Calculated properties

Calculations on the gas-phase ligand exchange Ru(C2H5)Cp(CO)2 + AlH(CH3)2 → RuHCp(CO)2 + Al(C2H5)(CH3)2 with PW6B95-D3(BJ)//ωB97X-D3(BJ) (remark: not checked against measurements) yield an enthalpy change from reactants to products at 298 K of -57.0 kJ/mol.
With one-shot HSE06 on r2SCAN+rVV10 orbitals and geometries, we obtain for a substrate-free HfO2 film 7 cation layers thick, cut parallel to the (110) plane of the monoclinic P21/c crystal (bare surfaces) (remark: not checked against measurements) a surface energy (mean of both faces) of 1.71 J m⁻² and an energy difference E − E_m (m: bulk monoclinic P21/c phase) of 575.6 meV per cation.